DFT results

(110)-oriented AgCa3In2 surface [P4/mmm], 5.2 Å film by r2SCAN → surface energy 0.64 J/m2
Ni3Rh, (100)-oriented slab, about 8 Å thick ({0001} on the underlying hexagonal axes) by PBEsol+DMFT → calculated band gap 0.00 eV
hexagonal O3W [P6_3/mcm] by optB86b-vdW → calculated widest gap near the Fermi level 1.109 eV, calculated gap between filled and empty levels 1.109 eV [experiment: O3W (P21/c): band gap = 2.7 eV (n-type)]
LiCl, (110) film, about 12 Å thick, with Na for the outermost Li by HSE06 → calculated band gap 4.29 eV
(100)-oriented AsGaIn2P2 surface [I-4m2], 8.2 Å film by HSE06 → calculated band gap 1.68 eV
Cu2CdGeS3Te [Cm], P substituting for S (site 1 of 2), 1 in 12 by WC (remark: doubtful: it includes the strain energy of another functional's geometry) → substitution energy 1.07 eV
Ge2Hf2Ru [P4/mbm], neutral Hf-on-Ru antisite (HfRu), 30-atom cell, from the pure elements by HSE06 (remark: doubtful: it includes the strain energy of another functional's geometry) → formation energy 2.46 eV
Al5Ir4Ta [P4/mmm] by PBEsol → bulk modulus 222 GPa
(11-20)-oriented AgAu2SrZn2 surface [P-3m1], 6.7 Å film by r2SCAN+D4 → calculated band gap 0.00 eV
(101)-oriented AgY4Zn surface [P4/mmm], 10.2 Å film by optB86b-vdW → density of states within about 0.2 eV of the Fermi level 1.449 states/eV per atom
CuPt-ordered AsIn2P by PBEsol → volume 26.6 Å³/atom
(110)-oriented MgPdRhSc surface [F-43m], 8.9 Å film by HSE06 → calculated band gap 0.00 eV
CoCu5Y6 [Immm] by PBEsol → density of states within about 0.4 eV of the Fermi level 0.713 states/eV per atom, shear modulus (Hill average) 37.25 GPa, Young's modulus (Hill average) 96.95 GPa, Poisson's ratio (Hill average) 0.301, longitudinal speed of sound in a polycrystal 4.522 km/s, transverse speed of sound in a polycrystal 2.412 km/s
cubic Laves phase Co2Nb, Rh at the Co position (RhCo), 1 in 16 by r2SCAN → lattice constant a 6.710 Å, mean distance from the doped site to its 6 nearest neighbours 2.435 Å, change in volume per atom 1.606 %
Hf2NbO8V [Cmm2], neutral missing O atom (Va_O) (site 4 of 4), 24-atom cell, from the pure elements by PBEsol → formation energy 5.94 eV
Ga2In4LaPd [P4/mmm], neutral O interstitial (O_i), 32-atom cell, from the pure elements by HSE06 (remark: doubtful: it includes the strain energy of another functional's geometry) → formation energy -2.23 eV
(010)-oriented GaIn3P3Sb surface [Amm2], 8.4 Å film by HSE06 → calculated band gap 0.89 eV
Pt2SSe3 [Cm], sheet, 2 layers by r2SCAN+D3(BJ) → mean distance to the nearest neighbour 2.459 Å, height between the outermost atoms 8.192 Å, mean spacing of the layers 5.382 Å
AgCd2InSe4 [I-42m], Zr at the In position (ZrIn), 1 in 4 by LDA (remark: doubtful) → net spin moment of the cell 0.180 μB, largest spin moment on one atom 0.145 μB
CaO4Y2 [Cmcm], Sr at the Y position (SrY), 1 in 8 by r2SCAN → substitution energy 4.78 eV
NpCuPO [P4/nmm] by HISS → magnetic moment 0.75 μB/atom
(11-20)-oriented Hg2MgTe5Zn2 surface [R3m], 8.9 Å film by AM05 (remark: doubtful: it includes the strain energy of another functional's geometry) → surface energy 0.22 J/m2
Ca5MnP4 [Cm] by r2SCAN+rVV10 (remark: not the ground state) → largest spin moment on one atom 4.221 μB
Cr2MnSe4 [P-1], neutral Cr-on-Mn antisite (CrMn), 28-atom cell by TASK → net spin moment of the cell 1.002 μB, largest spin moment on one atom 4.336 μB